First-principles data

Compound, Symmetry, Case, Method, Remark, Result, observed
La2Sn2O7, Fd-3m, "lanthanum-site titanium, 1/8 substitution", DFT-PBEsol, "doubtful: the moment doesn't fit the electron count, so bands are partly filled on this k-mesh", net spin magnetization integrated over the cell 0.889 Bohr magnetons; largest local spin magnetic moment μ_spin 0.588 Bohr magnetons, -
LaIr2GeP, Cmme, -, DFT (r2SCAN), -, electronic density of states near the Fermi level (within about 0.4 eV) 0.492 states/eV per atom, -
LaRuZn, P-62m, "(10-10) face, film thickness 12.0 Å", DFT (r2SCAN), -, electronic density of states near the Fermi level (within about 0.2 eV) 0.508 states/eV per atom, -
TaP, I41md, "neutral tantalum self-interstitial, Ta-rich limit, 36-atom supercell", PET-MAD-S 1.6 (machine-learned potential), -, E_f 6.6 eV, -
La3HfBi5, P63/mcm, "lanthanum-site yttrium, 1/12 substitution", DFT-PBEsol, -, electronic density of states near the Fermi level (within about 0.4 eV) 0.341 states/eV per atom, -
NiHfAs2, Pnma, "(001) surface, 13.0 Å film", r2SCAN+rVV10, -, workfunction 4.9 eV, -
MgPt2Al, I4/mmm, "(100) face, film thickness 6.1 Å", DFT (LDA), -, electronic density of states near the Fermi level (within about 0.2 eV) 0.425 states/eV per atom, -
SnPtSe4, P-3m1, "neutral tin vacancy, 24-atom host supercell, chemical potentials taken from the elemental phases", PET-MAD-S 1.6 (machine-learned potential), doubtful: it includes the strain energy of another functional's geometry, E_f 3.2 eV, -
BeCdPb2As4, C2, -, DFT (r2SCAN), -, electronic density of states near the Fermi level (within about 0.4 eV) 0.108 states/eV per atom, -
ScGaNb2O8, P-1, -, DFT (LDA), doubtful: it includes the strain energy of another functional's geometry, formation enthalpy -3.1 eV atom⁻¹, -
TiTa6W5, Immm, "neutral antisite titanium on the tungsten sublattice (site 1 of 3), 24-atom host supercell, chemical potentials taken from the elemental phases", PET-OMAD-S (machine-learned potential), -, E_f 0.3 eV, -
YSc3In2N6, C2, "neutral scandium vacancy (site 3 of 3), 36-atom host supercell, chemical potentials taken from the elemental phases", BLYP, doubtful: it includes the strain energy of another functional's geometry, E_f 8.4 eV, -
HgZn4S2Te3, R3m, -, DFT (r2SCAN), -, volume per atom 26 Å^3/atom, -
Ga7P6As, Cm, "neutral antisite arsenic on the phosphorus sublattice (site 6 of 6), 28-atom host supercell, chemical potentials taken from the elemental phases", DFT-PBEsol, doubtful: it relaxed to a cell whose proportions differ from the given one's by over 8%, E_f 0.2 eV, -
Nb3MoRu2, Cmmm, "(100) face, film thickness 8.9 Å", PET-OMat-S (machine-learned potential), -, E_surf 2.3 J m⁻², -
Mg2GeO4, Imma, "germanium-site bismuth, with 25% bismuth", DFT-PBEsol, -, computed largest energy gap near the Fermi level 1.109 eV; computed E_gap (HOMO-LUMO) 0.000 eV, "Mg2GeO4 (spinel, Fd-3m): optical gap = 5.1 eV (film, spectroscopic ellipsometry)"